Simulation summary

When the band of the rock of CH3 bonded to N (mixed with the bend of CH bonded to two C and Hf; antisymmetric N-C stretch of CH3 bonded to N; the 2nd highest in wavenumber of 3 such; 8 modes per cell) at the reacting site after the step HfCp(NMe2)3 → Hf(C5H5)(NMe2)2* + NMe2* on unpassivated Si(100) reconstructed into asymmetric dimers with p(2×2) periodicity (slab model with a cell area of 1.2 nm²) is calculated with rev-vdW-DF2 (remark: the product may have lower forms), the intensity-weighted mean harmonic frequency is 1095 cm-1.
When the reaction SiH3Cl(g) → SiH2Cl* + H* (dissociative adsorption; SiH2Cl goes to the Ge atom and H to the Sn atom) at the two atoms of one dimer (bare Ge and bare Sn) on otherwise H-covered Ge(001)-2×1 (2.56 nm² cell) is calculated with r²SCAN+rVV10 (remark: this method missed its lab check on barriers), the E_a from the adsorbed state is 0.81 eV, the saddle-point energy relative to the separated reactants is 0.36 eV, the reverse barrier is 1.74 eV and the maximum uphill energy along the reaction pathway, from any state to any later one is 0.81 eV.
We ran r²SCAN ΔSCF on r²SCAN+rVV10 geometries on an N atom (bonded to 2 C and Si, and to Ti of the surface) of intact adsorbed trimethyl(pyrrolidino)silane on hydroxylated anatase TiO2(001), with 4.7 terminal OH per nm² (coverage 0.78 per nm²) (remark: its lab check passed, but had no case like this; the real surface's full reconstruction is left out; at best metastable, as a reacted form is lower) and found that its BE(N 1s) relative to E_vac of the surface prior to adsorption (single-line experimental calibration) is 403.88 eV.
When the reaction Co(HCOO)* + HCOOH(g) → Co(HCOO)2* + 0.5 H2(g) at the added Co atom (originally bonded to 3 Co) on Co(0001) slab with an adatom (in-plane supercell area: 1.31 nm2) is calculated with r²SCAN+rVV10 (remark: not checked against measurements; a state may be metastable), the reaction energy for uptake of the ligand is -1.50 eV.
When an O atom (neighbours In at 2.10 Å (which has 5 O), In at 2.13 Å (5 O), In at 2.22 Å (6 O), In at 2.31 Å (6 O)) in amorphous 2:3:1 indium-gallium-zinc oxide (undefected host, quenched structure no. 2, broadening width 1 eV, energies corrected to reproduce the experimental peak in ZnO) is calculated with LAK with a full core hole on r²SCAN geometries (remark: not checked against measurements; a learned potential made the glass), the O K-edge absorption cross section at the 1st of 3 peaks is 1.03 Mb, the X-ray absorption cross-section σ at the 2nd of 3 O K-edge peaks is 0.88 Mb and the photoabsorption cross-section σ at the 3rd of 3 O K-edge peaks is 0.38 Mb.
We ran optB88-vdW on rev-vdW-DF2 geometries on an ordered monolayer of the amine C10H6F17N (R-NH2 → RNH2*, R = 1H,1H,2H,2H-perfluorodecyl) on clean Cu(100) (remark: this kind of calculation missed its lab check) and found that its energetically most favorable coverage on a per-molecule basis (out of 2.25, 2.63 and 3.16) is 3.16 molecules/nm².
When an Al atom (in CH3AlCl; bonded to C and Cl, and to 3 O of the surface) of the adsorbed product of the step O-H* + AlMe2Cl → O-AlMeCl* + CH4 on hydroxylated monoclinic ZrO2(001), with 7.5 bridging OH per nm² (coverage 0.93 per nm²) is calculated with r²SCAN on r²SCAN+rVV10 geometries (remark: the product may have lower forms), the net Bader charge of the aluminum atom in the ground state is 2.42 e, the q_Bader(Al) with the core hole (hole charge included) is 2.67 e and the increase in the adsorbate's Bader electron population with the core hole (an overestimate of the charge transfer) is 0.34.
We ran RPBE//rev-vdW-DF2 on Ti(CH3)Cl3* + SiCl3* → Ti(CH3)Cl2* + SiCl4* over Si/Ti-terminated C54 TiSi2(131), with the axes ordered a < b < c (remark: the saddle has no imaginary mode on a rigid slab) and found that its energy barrier measured from the isolated adsorbed reactants is 1.66 eV.
We ran HSE06 on H_i near the a-Al2O3/a-SiO2 interface (amorphous SiO2 layer, 0.7 Å away from interface 1, bonded to 1 oxygen when the charge is +1 and to 2 aluminum when it is -1) (remark: one site in one model) and found that its net spin moment, q = +1 is 0.00 Bohr magnetons, its minimum bond length at the H atom (H–O bond), charge state +1 is 0.997 Å and its IAO atomic charge of H for the defect in charge state +1 is 0.41 e.
When gaseous GeH2(iBu) (name: dihydrido(isobutyl)germanium) is calculated with G0W0@ωB97X-D3(BJ)//ωB97X-D3(BJ) (remark: not checked against measurements), the negative of the energy of occupied level 13 relative to vacuum, counted from the highest, degenerate levels grouped is 17.0 eV, the negative of the energy of occupied level 14 relative to vacuum, counted from the highest, degenerate levels grouped is 17.6 eV, the negative of the energy of occupied level 15 relative to vacuum, counted from the highest, degenerate levels grouped is 18.9 eV, the negative of the energy of occupied level 16 relative to vacuum, counted from the highest, degenerate levels grouped is 22.3 eV and the negative of the energy of occupied level 17 relative to vacuum, counted from the highest, degenerate levels grouped is 25.5 eV.
We ran PBEsol on perovskite LaLuO3 ((111) film at +2% biaxial strain, space group P21/c, pseudocubic axes a ≤ b ≤ c, single domain at 0 K and fixed strain) (remark: not checked against measurements) and found that its mean static relative permittivity is 31.9, its static k value in the film thickness direction is 33.2, its static ε_r (E ∥ a) is 29.3, its static dielectric constant along b is 29.3 and its static permittivity parallel to the c axis is 37.3.
When a vacuum-separated Hf0.5Zr0.5O2 (001) slab containing 6 cation layers and constructed from the monoclinic structure (space group P21/c) (Hf/Zr planar ordering, 2×1 surface supercell, bare, 1 Ca_Hf and 1 V_O per 53 Å² cell, dopants in the second cation layer at the face that was at the lower vacuum level before doping) is calculated with r²SCAN+rVV10 (remark: not checked against measurements), the mean change on doping in the bond vectors of cation layer 1, counted from the face with the higher vacuum level before doping is 0.03 Å, the mean change on doping in the bond vectors of cation layer 2, counted from the face with the higher vacuum level before doping is 0.03 Å, the mean change on doping in the bond vectors of cation layer 3, counted from the face with the higher vacuum level before doping is 0.06 Å, the mean change on doping in the bond vectors of cation layer 4, counted from the face with the higher vacuum level before doping is 0.14 Å, the mean change on doping in the bond vectors of cation layer 5, counted from the face with the higher vacuum level before doping is 0.45 Å and the mean change on doping in the bond vectors of cation layer 6, counted from the face with the higher vacuum level before doping is 0.76 Å.